Computed values

Cu1 Ga1 Se1 Te1 (Cc) was studied in DFT-PBEsol (remark: doubtful: the gap is so narrow that the bands may be inverted), where its harmonic average of the effective mass of holes over crystal directions equals 0.087 m₀.
In1 N3 Sc1 Y1 (C2/m) was studied in DFT-r2SCAN (remark: doubtful), where its harmonic average of the effective mass of holes over crystal directions equals 0.566 m₀.
Within WC, Cl2 I1 Li3 (I4/mmm) is found to have a harmonic average of the effective mass of holes over crystal directions of 0.618 m₀.
In2 S1 Se1 (Cm) was studied in PBE+D3(BJ), where its harmonic average of the effective mass of holes over crystal directions equals 0.189 m₀.
In1 O9 P3 (Cc) was studied in DFT-PBE (remark: doubtful), where its harmonic average of the effective mass of holes over crystal directions equals 3.449 m₀.
Within RPBE, Se1 Te1 Zn2 (P3m1) is found to have a harmonic average of the effective mass of holes over crystal directions of 0.220 m₀.
Within DFT-PBEsol, Ba4 Cl1 I7 (Pm) (remark: doubtful) is found to have a harmonic average of the effective mass of holes over crystal directions of 0.987 m₀.
Within DFT-PBEsol, Ge1 O8 Si2 Sn1 (Pm) is found to have a harmonic average of the effective mass of holes over crystal directions of 1.367 m₀.
Within PBE+D3, a 2D slab of Bi1 Br3 (P-31m) (1-layer-thick film) is found to have a harmonic average of the effective mass of holes over crystal directions of 2.121 m₀.
Within PBEsol+D3, a sheet of brucite MgH2O2 (P-3m1) (1 layer) is found to have a harmonic average of the effective mass of holes over crystal directions of 1.076 m₀.
Ge2 N4 Sn1 (P21/m) was studied in DFT-PBEsol (remark: doubtful), where its harmonic average of the effective mass of holes over crystal directions equals 4.952 m₀.
Within r2SCAN+rVV10, SnGeSe4 (C2/m) (remark: doubtful: the gap is so narrow that the bands may be inverted) is found to have a harmonic average of the effective mass of holes over crystal directions of 0.625 m₀.
Al1 Ga2 In3 N6 (P1) was studied in DFT-PBE, where its harmonic average of the effective mass of holes over crystal directions equals 0.291 m₀ and its ΔE_mix vs. P31m AlIn5N6 and P31m AlGa5N6 equals 15.01 meV per atom.
Within DFT-PBE, Na2TaNbO6 (R3) (remark: doubtful) is found to have a harmonic average of the effective mass of holes over crystal directions of 3.405 m₀.
Ba1 O6 Sn1 Sr1 Ti1 (Pmm2) was studied in LAK (remark: doubtful), where its harmonic average of the effective mass of holes over crystal directions equals 1.171 m₀.
A sheet of CdCl2 (R-3m) (2 layers) was studied in rVV10 (remark: doubtful), where its harmonic average of the effective mass of holes over crystal directions equals 1.142 m₀.
Ba1 O6 Sr1 Zr2 (R3m) was studied in PBEsol+U, where its harmonic average of the effective mass of holes over crystal directions equals 1.242 m₀.
Within r2SCAN+rVV10, C5 Ge4 Pb1 (R3m) is found to have a harmonic average of the effective mass of holes over crystal directions of 0.412 m₀.
C6 Hf1 Si3 Ti2 (P31m) was studied in DFT-PBE, where its harmonic average of the effective mass of holes over crystal directions equals 1.070 m₀, its modulus of rigidity (Hill average) equals 75.91 GPa, its Hill Young's modulus EH equals 198.6 GPa, its highest Γ-point phonon frequency of the simulation cell equals 773.4 1/cm, its ΔE_mix vs. P3m1 HfSiC2 and P3m1 TiSiC2 equals -7.235 meV per atom and its ν (Hill average) equals 0.308.
Tl2AlInSe4 (I-42m) was studied in DFT-PBEsol, where its harmonic average of the effective mass of holes over crystal directions equals 0.453 m₀, its modulus of rigidity (Hill average) equals 15.35 GPa, its Hill Young's modulus EH equals 39.73 GPa, its highest Γ-point phonon frequency of the simulation cell equals 347.3 1/cm, its ν (Hill average) equals 0.294 and its aggregate compressional wave velocity VP equals 2.765 km/s.
Within vdW-DF-cx, Li1 Na1 Nb1 O6 Ta1 (R3) is found to have a harmonic average of the effective mass of holes over crystal directions of 2.496 m₀.
Ge2 O8 Si1 Sn1 (C2) was studied in DFT-r2SCAN, where its harmonic average of the effective mass of holes over crystal directions equals 3.156 m₀, its highest Γ-point phonon frequency of the simulation cell equals 1060 1/cm and its ΔE_mix vs. C2 SnSi3O8 and C2 SnGe3O8 equals 3.850 meV per atom.
Within DFT-PBE, Cs1 O6 Rb3 Se1 W1 (P3) is found to have a harmonic average of the effective mass of holes over crystal directions of 1.776 m₀.
Al1 As5 Ga4 (R3m) was studied in optB88-vdW (remark: doubtful: the gap is so narrow that the bands may be inverted), where its harmonic average of the effective mass of holes over crystal directions equals 0.051 m₀.